Simulation summary

Q: What does HSE06 give for Er(IO3)3·2H2O (P-1) (remark: 4f levels left out)?
A: The theoretical E_gap is 5.19 eV.

Task: estimate the HSE06 result for Fr₃BeH₅ (I4/mcm, tetragonal).
Answer: theoretical E_gap 3.36 eV

Q: What does HSE06 give for Rb₃PaNp₂S₆ (C2/m, monoclinic)?
A: The theoretical E_gap is 0.00 eV.

Q: What does HSE06 give for ferrous selenate (Pmn2₁, orthorhombic)?
A: The theoretical E_gap is 2.77 eV.

Task: estimate the HSE06 result for NaGaCr4S8 (F-43m).
Answer: theoretical E_gap 2.22 eV

Q: What does GW (G0W0@HSE06) give for tetragonal copper(II) chromite (I4₁/amd, tetragonal)?
A: The theoretical E_gap is 2.70 eV.

Q: What does HSE06 give for BaSn₂I₆ (R3̄m, rhombohedral)?
A: The theoretical E_gap is 2.34 eV.

Task: estimate the r2SCAN+rVV10 result for La₂PtTe (R3̄m, rhombohedral).
Answer: theoretical E_gap 0.00 eV